When Ni on the Hf site in monoclinic hafnium oxide (charge state +1, total spin 1/2, approximate point group C1) is calculated with r2SCAN on HSE06 geometries (remark: a lower, rearranged state exists; the ground state is unsure), the net spin magnetization summed over all Hf sites is -0.03 electrons, the net spin magnetization summed over all Ni sites is -0.01 electrons and the net spin magnetization summed over all O sites is 1.03 electrons.